DFT results

ZnInGaO$_{4}$ in R3m, Mg substitutional on Ga, ordered approximant, net defect charge -1 e by r2SCAN meta-GGA => interatomic separation r(Mg-O) for the 3 O atoms closest to Mg 1.99 Å, Mg–O bond-stretching stiffness for each of the 3 O atoms closest to Mg 5.1 eV/Å², distance between Mg and its 4th closest O neighbour 2.02 Å, k$_{stretch}$(Mg–O) for the 4th nearest O 3.8 eV/Å², distance between Mg and its 5th closest O neighbour 2.05 Å, k$_{stretch}$(Mg–O) for the 5th nearest O 3.2 eV/Å²
rutile SnO$_{2}$ in P4$_{2}$/mnm, Mg substitutional on Sn, q = -2 by DFT (PBEsol) => interatomic separation r(Mg-O) for the 2 O atoms closest to Mg 2.08 Å, Mg–O bond-stretching stiffness for each of the 2 O atoms closest to Mg 2.4 eV/Å², magnesium–oxygen separation for the 3rd to 6th closest neighbouring oxygen atoms 2.09 Å, Mg–O bond-stretching force constant k (3rd–6th closest O atoms) 2.1 eV/Å²
monoclinic HfO$_{2}$ in P2$_{1}$/c, Mg substitutional on Hf, q = -2 by r2SCAN meta-GGA => distance between Mg and its 7th closest O neighbour 2.47 Å, k$_{stretch}$(Mg–O) for the 7th nearest O -1.7 eV/Å²